Computed values

GeBi3SbSe7 (P3m1) | DFT-LDA | volume: 26 Å³/atom
ordered GaSe₀.₇₅S₀.₂₅, two-dimensional structure, -1% biaxial strain in its plane | HSEsol | ionization potential: 6.6 eV
Pb₃HfTi₂O₉ (Cmmm, No. 65) | mBJ | computed smallest direct gap: 2.760 eV
GdScIr₄ (F4̄3m, No. 216) | PET-OMat-S (machine-learned potential) | lowest optical phonon at the zone centre (negative if imaginary): 14.12 cm⁻¹